Computed values

RuRh4Ga5 [P4/mmm] was studied in SevenNet-0 (machine-learned potential) (remark: without LO-TO splitting), where its maximum zone-center phonon frequency (no LO-TO splitting) equals 216 cm⁻¹.

SrCaAuAl [Amm2] (on the lattice of SrCaAuZn) was studied in DFT-HSE06, where its density of states within about 0.2 eV of the Fermi energy equals 0.675 states/eV per atom and its ⟨vF⟩ equals 4.994 10⁵ m/s.

Zr2Rh3Si [R-3m] was studied in N12, where its density of states within about 0.2 eV of the Fermi energy equals 0.654 states/eV per atom.

HfCu [Pmma] was studied in PET-OMAD-S (machine-learned potential) (remark: doubtful), where its lowest q = 0 optical phonon frequency ν_opt (minus sign if imaginary) equals 19.78 cm⁻¹.